According to r²SCAN, Al2Pd6Ti [C2/m, monoclinic] has an absorption of a small sphere in water (400 to 700 nm) of 16 μm²/μm³ and an absorption of a small sphere in water (700 to 1350 nm) of 4.4 μm²/μm³.
According to r²SCAN, dihafnium sulfide [P-3m1, trigonal] has an absorption of a small sphere in water (400 to 700 nm) of 13 μm²/μm³ and an absorption of a small sphere in water (700 to 1350 nm) of 5.0 μm²/μm³.
According to r²SCAN, AuPd4Ti [Cmme, orthorhombic] has an absorption of a small sphere in water (400 to 700 nm) of 9.6 μm²/μm³ and an absorption of a small sphere in water (700 to 1350 nm) of 3.2 μm²/μm³.
According to r²SCAN, P2Pd4Sr [Cmmm, orthorhombic] has an absorption of a small sphere in water (400 to 700 nm) of 22 μm²/μm³ and an absorption of a small sphere in water (700 to 1350 nm) of 6.6 μm²/μm³.